Calculated properties

* orthorhombic GeSe, Gd-on-Ge substitution: HSE06 + a hydrogenic model with r2SCAN's band mass (remark: this method missed its lab check; 4f levels left out) transition level above valence band (+1/0) 1.36 eV, transition level below conduction band (+1/0) 0.01 eV
* beta-Ga₂O₃ [C2/m, no. 12], complex formed by a Be-on-Ga substitution and a Si-on-Ga substitution, charge 0, at a 4-fold site of Ga, C1 symmetry, local vibrational mode: the 3rd highest of 4: DFT-r2SCAN (remark: may lie within the host's longitudinal optical band) share of the mode's kinetic energy (on the defect's Si) 0.31, share of the mode's kinetic energy (on an O 1.67 Å from the defect's Si, the higher in share of 2 such) 0.31, share of the mode's kinetic energy (on an O 1.67 Å from the defect's Si, the lower in share of 2 such) 0.11, share of the mode's kinetic energy (on an O 1.65 Å from the defect's Si) 0.03
* (In, Gd)-codoped w-AlN with In on 8.33% and Gd on 8.33% of cation sites, zero external stress, single Al₄₀In₄Gd₄N₄₈ SQS cell, concerted ferroelectric switching via layered hexagonal geometry: DFT-r2SCAN (remark: the same calculation in r2SCAN+rVV10 missed its lab check; real films switch at far lower fields) intrinsic coercive field from the path's steepest slope (forward) 33.2 MV/cm, intrinsic coercive field from the path's steepest slope (backward) 32.4 MV/cm
* CCHCHC adsorbed on Rh(211) precovered with 16.9 O per nm², 1.07 nm² cell: optB88-vdW//rev-vdW-DF2 (remark: the same calculation in rev-vdW-DF2 missed its lab check on clean surfaces; the surface itself rearranges; the layer rearranges into a higher form than its reference, and a lower one may exist; an adsorbed state may be short-lived; the layer has a lower arrangement that the search missed; may include a further rebuilding of the surface; the layer is metastable) formation energy (against CH4(g) and H2(g)) 5.81 eV, change in adsorption energy from the clean surface (positive if weaker) 1.91 eV
* Pt₂Al₃ [P3̄m1, no. 164], free-standing 1.48 nm thick (01-12) film, 21-atomic-layer-thick film: DFT-r2SCAN (remark: this method missed its lab check on elements' work functions) work function 4.75 eV
* InGaZnO₄ (amorphous, quench rate = 270 K/ps), O atom (neighbours Zn at 1.93 Å (which has 4 O), Zn at 2.09 Å (4 O), In at 2.18 Å (4 O), In at 2.23 Å (6 O); 3.15 Å from the defect) at an O vacancy (charge 0; the missing O was bonded to 2 In and 1 Ga; nearest metals In at 1.7 Å, In at 1.8 Å, Ga at 2.4 Å, Ga at 3.5 Å and In at 3.7 Å), 1 eV broadening, energies calibrated against the measured ZnO peak: r2SCAN with half a core hole (remark: such values missed their lab check; a learned potential made the glass; includes a lasting rearrangement of the glass) peak energy of the O K-edge absorption (5th of 5 peaks) 545.0 eV
* Ga_As near the Al₂O₃/In₀.₅Ga₀.₅As(001) heterointerface on the cation-terminated face, 0.7 Å into the In0.5Ga0.5As from interface 2, the lower cation-terminated (001) face of In0.5Ga0.5As against Al2O3, at a site bonded to 2 Ga + 2 In, Fermi level at the VBM of In0.5Ga0.5As, against α-Ga and grey As: DFT-r2SCAN (remark: one site in one model; includes a wider rearrangement of the stack; not converged with the cell's size; not checked against measurements) formation energy (charge 0) 1.22 eV
* wurtzite AlN [P63mc], Ti on Al's site, charge -1, spin 1, about C3v symmetry, nucleus: Al with 4 N at 1.83 to 1.90 Å, 3.15 Å from the atom with the most spin, mean of 6 alike: r2SCAN on HSE06 geometries (remark: the isotropic part lacks core polarization) isotropic ²⁷Al hyperfine coupling a 9.94 MHz, axial ²⁷Al hyperfine coupling b (A∥ = a + 2b) 0.65 MHz